Calculated properties

With GGA-PBEsol, we obtain for barium nickel fluoride (BaNiF4) [Cmc21, #36] (+0.75% axial strain in the [100] direction) a net moment of 0.3 μB per atom.

With r²SCAN, we obtain for CoAg [R-3m] (+2.25% uniaxial strain along [0001]) a net moment of 0.9 μB per atom.

Calculations on manganese selenide (MnSe) [P63/mmc, #194] ((11-20) biaxial strain, ε = +2.4%) with GGA-PBE (remark: not the ground state) yield a net moment of 2.0 μB per atom.

With rev-vdW-DF2, we obtain for bunsenite (nickel oxide) ((001)-plane biaxial strain: +1.5%, cell clamped out of plane) (remark: not the ground state) a net moment of 0.7 μB per atom.

With revTPSS, we obtain for MnFe2Pt [Pmm2, #25] (-1.5% axial strain in the [010] direction) a net moment of 2.3 μB per atom.

Calculations on RbSi3VO9 [P-6c2, #188] with PBE+U yield a net moment of 0.0 μB per atom.

With GGA-PBE, we obtain for karelianite (vanadium sesquioxide) (-2% axial strain in the [1-100] direction) a net moment of 0.0 μB per atom.

Calculations on ordered VS0.5Se1.5 [P3m1, #156] with DFT-LDA yield a net moment of 0.2 μB per atom.

Calculations on NiIrCl6 [C2, #5] (-4.5% axial strain in the [100] direction) with rev-vdW-DF2 yield a net moment of 0.1 μB per atom.

Calculations on ordered MnSe0.5Te0.5 [P-4m2, #115] with GGA-PBE (remark: not the ground state) yield a net moment of 2.5 μB per atom.

Calculations on Ba2Co3AgO6 [Fmmm] with PBE+U yield a net moment of 0.0 μB per atom.

Calculations on double perovskite Ba2CdOsO6 with r²SCAN yield a net moment of 0.2 μB per atom.